| formula | space group | case | method | remark | result |
|---|---|---|---|---|---|
| U3RuRh2Sn3 | P-6 | +0.5% biaxial strain in the (0001) plane | DFT-PBEsol | - | total magnetic moment per atom 0.6 Bohr magnetons per atom |
| C$_{9}$H$_{8}$BrNO$_{2}$ | #2 | - | r2SCAN+D3(BJ) | doubtful | electron band mass 3.63 m₀ |